First-principles data

Q: What does HSE06 give for a Ge dangling bond (backed by two Si and one Ge) near the interface of SiO2 on relaxed Si0.5Ge0.5(001) (0.9 Å into the Si0.5Ge0.5 from interface 1, total charge 0, reaction: Ge• + HCl → Ge-Cl + H) (remark: one path at one site in one model; the released atom ends up bonded, not free; an end point may not be fully relaxed; the path dips below its start; not checked against measurements)?
A: The initial-state energy on the reaction path, measured from the bare neutral dangling bond and isolated HCl is 1.02 eV.